IrPtGe in F-43m
functional: GGA-PBEsol
elastic stiffness constant C44: 61.82 GPa
polycrystalline Poisson's ratio ν (Hill average): 0.350
speed of sound (longitudinal, polycrystalline): 4.594 km s⁻¹
transverse wave speed c_T in a polycrystalline solid: 2.206 km s⁻¹
θ_D from elastic constants: 294.0 K

AgBr4LiZn in I-4
functional: SevenNet-l3i5 (machine-learned potential)
elastic stiffness constant C44: 5.19 GPa
highest Γ-point phonon frequency of the simulation cell: 281.3 cm⁻¹
Ag2ZnBr4–Li2ZnBr4 mixing energy (I-4 endmembers as reference): 0.489 meV per atom
polycrystalline Poisson's ratio ν (Hill average): 0.336
speed of sound (longitudinal, polycrystalline): 2.101 km s⁻¹
transverse wave speed c_T in a polycrystalline solid: 1.044 km s⁻¹

Mo2PtW in P4/mmm
functional: EAM (force field)
elastic stiffness constant C44: 54.45 GPa
polycrystalline Poisson's ratio ν (Hill average): 0.399
speed of sound (longitudinal, polycrystalline): 3.673 km s⁻¹
transverse wave speed c_T in a polycrystalline solid: 1.504 km s⁻¹
θ_D from elastic constants: 198.1 K

STe3Zn4 in I-42m
functional: PET-MAD-S 1.6 (machine-learned potential)
elastic stiffness constant C44: 35.39 GPa
polycrystalline Poisson's ratio ν (Hill average): 0.286
speed of sound (longitudinal, polycrystalline): 4.007 km s⁻¹
transverse wave speed c_T in a polycrystalline solid: 2.194 km s⁻¹
θ_D from elastic constants: 245.8 K

LaSc4 in I4/m
functional: PET-MAD-S 1.6 (machine-learned potential)
elastic stiffness constant C44: 31.32 GPa
polycrystalline Poisson's ratio ν (Hill average): 0.313
speed of sound (longitudinal, polycrystalline): 4.083 km s⁻¹
transverse wave speed c_T in a polycrystalline solid: 2.132 km s⁻¹
θ_D from elastic constants: 235.9 K

SnSi5 in P3m1
functional: GGA-PBEsol
elastic stiffness constant C44: 43.73 GPa
polycrystalline Poisson's ratio ν (Hill average): 0.264
empirically predicted hardness H_V: 6.691 GPa
speed of sound (longitudinal, polycrystalline): 6.530 km s⁻¹
transverse wave speed c_T in a polycrystalline solid: 3.699 km s⁻¹
θ_D from elastic constants: 436.1 K

As4B4GaSb in I-4
functional: PET-OMAD-S (machine-learned potential)
elastic stiffness constant C44: 96.65 GPa
highest Γ-point phonon frequency of the simulation cell: 645.5 cm⁻¹
polycrystalline Poisson's ratio ν (Hill average): 0.207
empirically predicted hardness H_V: 12.19 GPa
speed of sound (longitudinal, polycrystalline): 6.261 km s⁻¹
transverse wave speed c_T in a polycrystalline solid: 3.807 km s⁻¹

Cl6CsPb2Tl in R3
functional: PET-MAD-S 1.6 (machine-learned potential)
elastic stiffness constant C44: 6.93 GPa
polycrystalline Poisson's ratio ν (Hill average): 0.384
speed of sound (longitudinal, polycrystalline): 2.438 km s⁻¹
transverse wave speed c_T in a polycrystalline solid: 1.058 km s⁻¹
θ_D from elastic constants: 108.8 K

AgBaGa3 in I4mm
functional: PET-OMAD-S (machine-learned potential)
elastic stiffness constant C44: 32.94 GPa
polycrystalline Poisson's ratio ν (Hill average): 0.286
speed of sound (longitudinal, polycrystalline): 3.630 km s⁻¹
transverse wave speed c_T in a polycrystalline solid: 1.988 km s⁻¹
θ_D from elastic constants: 234.7 K

Ag2CuGeS4 in I-4
functional: SevenNet-l3i5 (machine-learned potential)
elastic stiffness constant C44: 17.48 GPa
polycrystalline Poisson's ratio ν (Hill average): 0.401
speed of sound (longitudinal, polycrystalline): 4.054 km s⁻¹
transverse wave speed c_T in a polycrystalline solid: 1.646 km s⁻¹
θ_D from elastic constants: 199.7 K

BaF6MnZn in P312
functional: GGA-PBEsol
elastic stiffness constant C44: 28.74 GPa
max. atomic spin moment m_s: 4.341 μB
polycrystalline Poisson's ratio ν (Hill average): 0.358
speed of sound (longitudinal, polycrystalline): 4.520 km s⁻¹
transverse wave speed c_T in a polycrystalline solid: 2.122 km s⁻¹
θ_D from elastic constants: 283.2 K

CaHgZn2Te4 in I-4
functional: PET-OMat-S (machine-learned potential)
elastic stiffness constant C44: 14.54 GPa
polycrystalline Poisson's ratio ν (Hill average): 0.354
speed of sound (longitudinal, polycrystalline): 3.050 km s⁻¹
transverse wave speed c_T in a polycrystalline solid: 1.448 km s⁻¹
θ_D from elastic constants: 148.5 K

NiTa3 in P4/mmm
functional: PET-OMat-S (machine-learned potential)
elastic stiffness constant C44: 50.64 GPa
polycrystalline Poisson's ratio ν (Hill average): 0.394
speed of sound (longitudinal, polycrystalline): 4.062 km s⁻¹
transverse wave speed c_T in a polycrystalline solid: 1.696 km s⁻¹
θ_D from elastic constants: 224.9 K

CuInMg in F-43m
functional: GGA-PBEsol
elastic stiffness constant C44: 24.89 GPa
free-carrier plasma energy averaged over all directions: 8.021 eV
ρ_0λ averaged over transport directions: 8.683 10⁻¹⁶ Ω m²
polycrystalline Poisson's ratio ν (Hill average): 0.317
speed of sound (longitudinal, polycrystalline): 4.203 km s⁻¹
transverse wave speed c_T in a polycrystalline solid: 2.176 km s⁻¹

AlBaLiSb2 in I-4m2
functional: GGA-PBEsol
elastic stiffness constant C44: 17.14 GPa
polycrystalline Poisson's ratio ν (Hill average): 0.274
speed of sound (longitudinal, polycrystalline): 3.704 km s⁻¹
transverse wave speed c_T in a polycrystalline solid: 2.065 km s⁻¹
θ_D from elastic constants: 227.9 K

Fe8Ga in I4/mmm
functional: PET-OMat-S (machine-learned potential)
elastic stiffness constant C44: 101.1 GPa
polycrystalline Poisson's ratio ν (Hill average): 0.270
speed of sound (longitudinal, polycrystalline): 5.245 km s⁻¹
transverse wave speed c_T in a polycrystalline solid: 2.946 km s⁻¹
θ_D from elastic constants: 429.8 K